## hydroxylated m-HfO₂(1̄11) with 2.3 terminal and 2.3 bridging OH/nm², etch step *Hf + *OH + HF(g) → *Hf-F + H2O(g) (HF turning OH into H2O), 1.31 nm² cell
HSE06-D3(BJ)//r2SCAN+rVV10 results
remark: not checked against measurements
adsorption energy of the reactant in the initial state, negative when bound: -0.49 eV
reaction energy at infinite separation of both reactants and products: -0.29 eV
energy of the separated products relative to the separated reactants, at the most favourable site found: -0.52 eV
reaction energy to the adsorbed products, referenced to the separated reactants, excluding desorption: -1.39 eV

## 2H-WS2 [P63/mmc], interstitial Si, in the growth that favours it most, with chemical potentials relative to the elements of -0.17 eV for Si
r2SCAN+rVV10 with HSE06 band edges results
remark: a lower state may be missing; not checked against measurements
formation energy at the VBM for charge state +2: 2.64 eV
formation energy at the VBM for charge state +1: 3.48 eV
formation energy at the VBM for charge state -1: 5.79 eV
formation energy at the VBM for charge state -2: 6.63 eV